Simulation summary

| Compound | Space group | System | Theory | Remark | Result |
|---|---|---|---|---|---|
| CoNiCuAl3 | P4mm | (110) surface, 6.1 Å film | r2SCAN | doubtful | highest spin magnetic moment among all atomic sites 1.142 μ_B |
| Cu4Pd5W | P4/mmm | (110) face, 7.9 Å film | HSE06 | doubtful: it includes the strain energy of another functional's geometry | surface formation energy 1.66 J m-2 |
| AlFeCr2 | F-43m | (110) face, 4.0 Å film | r2SCAN | doubtful | electron work function 4.43 eV |
| RhRuZr4 | P4/mmm | - | r2SCAN | - | D(E) averaged from about 0.4 eV below to about 0.4 eV above EF 0.814 states/eV per atom |
| RuY6I10 | P-1 | neutral O interstitial, 34-atom cell | r2SCAN | - | total spin magnetic moment of the cell 0.000 μ_B; highest spin magnetic moment among all atomic sites 0.222 μ_B |
| Ga2Ir | P-62m | (10-10) face, 6.1 Å film | HISS | - | electron work function 4.94 eV |
| Sr2NiCuAs2 | P-6m2 | neutral As vacancy (next to 3 Ni), 24-atom cell | r2SCAN | - | average displacement of first-nearest-neighbor atoms away from the defect site 0.314 Å; max. displacement of host atoms 0.314 Å |
| SrFeCoSi2 | I-4m2 | (100) surface, 7.9 Å film | HSE06 | doubtful | electron work function 3.76 eV |